DFT results

formula	space group	system	method	percentage of magnetic-ion-derived states at the poorer edge of the DMFT gap E_g, reported as 0 if E_g is zero or set by a wide band [%]
Cs2CuHg2O4	No. 15	double counting: following, kelvin: 600	PBEsol+DMFT at 600 K	39